First-principles data

r2SCAN predicts that Sr$_2$Cu$_3$AgSn$_4$ (space group P$\bar{4}$m2) has a spectral extent of optical hyperbolicity of 0.00 eV and an interband ε$_2$ averaged over 800–2500 nm of 26.
r2SCAN+rVV10 predicts that Rb2K2CdSb2 (space group R-3m) has a NN Cd–Sb separation of 2.65 angstrom, a NN K–Sb separation of 3.67 angstrom and a NN Rb–Sb separation of 3.67 angstrom.